Simulation summary

[PBE] Si6CSn3Ge2 (Cm): density of states N(E) averaged over approximately EF ± 0.4 eV = 0.343 states/eV per atom
[r2SCAN] ZrCl3 (P63/mcm), Ti at the Zr position, Ti doping level: 25% (remark: doubtful): density of states N(E) averaged over approximately EF ± 0.4 eV = 0.244 states/eV per atom, electron spin polarization in an energy window around EF = 62.11 %, total spin moment ms of the cell = 0.668 Bohr magnetons, largest local spin magnetic moment μ_spin = 0.677 Bohr magnetons
[r2SCAN+rVV10] Pt2S2SeTe (P3m1): density of states N(E) averaged over approximately EF ± 0.4 eV = 0.215 states/eV per atom
[LDA] Mo3ReS5Se3 (Pm), P at the Se position (site 2 of 3), 1 of 6 replaced (remark: doubtful): density of states N(E) averaged over approximately EF ± 0.4 eV = 0.186 states/eV per atom
[AM05] VZrCN (P3m1), P substituting for N, 11.1% P: density of states N(E) averaged over approximately EF ± 0.4 eV = 0.647 states/eV per atom, total spin moment ms of the cell = 0.003 Bohr magnetons, largest local spin magnetic moment μ_spin = 0.001 Bohr magnetons
[AM05] TiNiSi4 (R-3m), Ge at the Si position (7-fold site), 1 of 16 replaced: density of states N(E) averaged over approximately EF ± 0.4 eV = 0.352 states/eV per atom
[r2SCAN] CuO (P42/mmc): density of states N(E) averaged over approximately EF ± 0.4 eV = 0.567 states/eV per atom
[LDA] Ni (Fm-3m): density of states N(E) averaged over approximately EF ± 0.4 eV = 1.507 states/eV per atom, electron spin polarization in an energy window around EF = -62.98 %, largest local spin magnetic moment μ_spin = 0.636 Bohr magnetons; vs observed: ordered moment 0.6 μB (fcc, for Ni, 0 K, neutron diffraction)
[PBE] TiNbCo4 (F-43m), neutral Ti on the Co site, supercell of 24 atoms: density of states N(E) averaged over approximately EF ± 0.4 eV = 1.439 states/eV per atom, electron spin polarization in an energy window around EF = -0.94 %
[PBE] InGaBi2 (P-4m2), Sn at the Ga position, Sn doping level: 12.5% (remark: doubtful: the k-mesh, or the interpolation on it, may be too coarse): density of states N(E) averaged over approximately EF ± 0.4 eV = 0.356 states/eV per atom
[r2SCAN] Hf2ZrTi2N5 (C2/m), neutral Hf-on-Ti antisite, 30-atom cell: density of states N(E) averaged over approximately EF ± 0.4 eV = 0.364 states/eV per atom
[r2SCAN] ZrTiAl2Sb2 (F222), As at the Sb position, As doping level: 12.5%: density of states N(E) averaged over approximately EF ± 0.4 eV = 0.420 states/eV per atom